First-principles data

aminated m-HfO2(001) surface with bridging NH2 and bridging OH coverages of 3.8 and 3.8 nm⁻², respectively, F atom (bonded to Si, and to Hf of the surface) of intact adsorbed SiF4, at a coverage of 0.95/nm² by r2SCAN ΔSCF on r2SCAN+rVV10 geometries (remark: its lab check passed, but had no case like this; the surface is metastable, as it has a lower form) -> core-level F 1s binding energy (from the vacuum level of the adsorbate-free surface, calibrated to one measured line) 689.98 eV